HSE06 on r2SCAN geometries run on amorphous In2O3, O atom (bonded to 4 In; to 3 In without the defect; 2.83 Å from the defect) at an O vacancy holding one H (charge -1; as H on metal; the missing O was bonded to 3 In; nearest metals In at 2.1 Å, In at 2.4 Å, In at 2.5 Å, In at 3.2 Å and In at 3.6 Å) (remark: such values missed their lab check; a learned potential made the glass; it may ionize in a larger cell; metals trap two of the electrons, and in HSE06 such forms are almost never as stable as charge +1; includes a lasting rearrangement of the glass) finished: ¹⁷O quadrupole coupling C_Q (eQV_zz/h) = 3.50 MHz
PBEsol + Boltzmann transport run on hcp-Ru(0001) with post-deposition-annealed F, 7.9 atoms/nm² placed at random, averaged over 2 configurations, surface cell area 101 Å² (remark: the same calculation in r2SCAN missed its lab check) finished: fraction of drift momentum lost in surface scattering, 1 - p (0 if specular) = 0.495, dρ/d(1/t) per surface in the thick-film limit = 3.56 μΩ cm nm